Formula  Space group  System  experiment  Method  Remark  Result
Hf4GaSnN2(11-20) slab  P-6m2  d_slab = 8.0 Å  -  GGA-PBEsol  -  surface energy 1.91 J/m2
Sr3Ir2Ga4  C2/m  (010) surface, 4.5 Å film  -  r²SCAN  -  average DOS within approximately ±0.2 eV of the Fermi level 0.469 states/eV per atom
TiNi2CuAl2(010) slab  Amm2  d_slab = 8.5 Å  -  MVS  -  theoretical bandgap energy 0.00 eV
InAlSe2  Cc  -  -  GGA-PBEsol  -  lattice parameter along the a axis 9.690 angstrom; unit cell dimension b 8.684 angstrom; cell length c 6.434 angstrom
half-Heusler ZrRhSb  -  -  -  HSE06  -  polycrystalline longitudinal sound velocity 5.447 km/s; transverse elastic wave velocity in the polycrystal 2.938 km/s; ΘD (elastic) 356.9 K
Mo3Al8(100) slab  C2/m  d_slab = 9.0 Å  -  MGGAC  -  average DOS within approximately ±0.2 eV of the Fermi level 0.434 states/eV per atom
BaAgAsTe3(110) slab  P21/m  d_slab = 3.9 Å  -  r²SCAN  -  conduction band minimum below the vacuum level 3.57 eV
Ti2VO6  C222  Pd_V center, substitution level 1/4  -  HISS  -  total spin magnetic moment of the cell 1 Bohr magnetons; largest single-site spin moment (m_max) 0.775 Bohr magnetons
Ba2AlTe4  P21/m  neutral Te vacancy (site 3 of 3), 28-atom cell  -  HSE06  doubtful: the cells may differ in a second way, such as a distortion that only some of them made, so their differences needn't come from the stated change  average DOS within approximately ±0.4 eV of the Fermi level 0.002 states/eV per atom
Ru3RhAl4  I4/mmm  V_Rh^{×} center, 40-atom supercell, elemental reference states  -  GGA-PBEsol  -  E_f 2.82 eV
MoAl5  P6322  Ir substituting for Al (site 2 of 3), 1 in 40  -  LDA  doubtful: it includes the strain energy of another functional's geometry  energy of substitution -0.19 eV
TiTaMo4  Cmmm  -  -  rev-vdW-DF2  doubtful: it includes the strain energy of another functional's geometry  ΔHf -0.18 eV atom⁻¹
W3VS4Se4  P3m1  Vac_Se^{×} center (site 3 of 4), 36-atom host supercell  -  r²SCAN  -  average DOS within approximately ±0.4 eV of the Fermi level 0.108 states/eV per atom; spin polarization near the Fermi level -42.10 %; total spin magnetic moment of the cell 2.84 Bohr magnetons; largest single-site spin moment (m_max) 0.961 Bohr magnetons
Sr3Al2SnO9  P-3m1  -  -  SevenNet-0 (machine-learned potential)  -  single-crystal elastic constant C44 61.46 GPa; polycrystalline Poisson's ratio ν (Hill average) 0.324
Pb4CdTe5  -  (100) slab, approximately 8 Å thick, {322} in cubic notation, with selenium replacing the outermost tellurium  -  HSE06  -  theoretical bandgap energy 0.89 eV
MnCu2In  Fm-3m  (110) surface, 8.6 Å film  -  r²SCAN+rVV10  -  total magnetic moment per atom 1.06 μB/atom
Ti2MoAl8Ni  P3m1  -  -  PET-OMat-S (machine-learned potential)  -  bulk modulus B 120 GPa
InBi  P4/nmm  -  -  GGA-PBEsol  -  theoretical bandgap energy 0.00 eV
L12 NbRu3  Pm-3m  Au_Ru center, substitution level 1/24  -  optB86b-vdW  doubtful: it includes the strain energy of another functional's geometry  energy of substitution -0.14 eV
Pd5Ag  P4/mmm  V_Pd^{×} center (site 2 of 3), 54-atom host supercell  -  HSE06  -  average DOS within approximately ±0.4 eV of the Fermi level 0.975 states/eV per atom
RhCu5  C2/m  -  -  PET-OMat-S (machine-learned potential)  -  polycrystalline shear modulus in the Voigt-Reuss-Hill approximation 50.92 GPa; VRH Young's modulus 137.7 GPa; polycrystalline Poisson's ratio ν (Hill average) 0.353; polycrystalline longitudinal sound velocity 4.860 km/s; transverse elastic wave velocity in the polycrystal 2.319 km/s; ΘD (elastic) 336.4 K
Au4Ag7Sb(110) slab  C2/m  d_slab = 11.2 Å  -  PET-OMAD-S (machine-learned potential)  -  surface energy 1.08 J/m2
Hf2CN4(11-20) slab  P-3m1  d_slab = 7.0 Å  -  r²SCAN  -  conduction band minimum below the vacuum level 2.72 eV
Cr4NiGaS8  F-43m  Ni_Cr^{×} center, 28-atom supercell, elemental reference states  -  r²SCAN  doubtful  E_f 1.16 eV
TaVSi  Pnma  (001) surface, 15.7 Å film  -  GGA-PBEsol  -  surface energy 3.08 J/m2
bismuthinite (Bi2S3)  Pnma  -  formation enthalpy -143.1 kJ/mol (orthorhombic, 298 K)  MACE-MPA-0 (machine-learned potential)  doubtful: it includes the strain energy of another functional's geometry  ΔHf -0.35 eV atom⁻¹
PdAu4Ag4  I4/mmm  -  -  r²SCAN  -  ΔHf -0.10 eV atom⁻¹
TaRh2(001) slab  Cmcm  d_slab = 9.7 Å  -  HSE06  -  vacuum work function 4.62 eV
PbMnBr4  P2/m  freestanding sheet, 1L nanosheet  -  rVV10  -  VBM depth below vacuum 6.31 eV
Ti2TaGe2(100) slab  P4/mbm  d_slab = 10.2 Å  -  r²SCAN  -  avg. NN distance rNN 2.590 angstrom; film thickness (nucleus to nucleus) 8.876 angstrom; closest atom–atom distance 2.535 angstrom
Sc2RuSn(110) slab  P4/mmm  d_slab = 4.5 Å  -  GGA-PBEsol  -  vacuum work function 3.80 eV
GaAlNP  Cm  Sb substituting for P (site 2 of 3), 1 in 9  -  GGA-PBEsol  -  energy of substitution 2.48 eV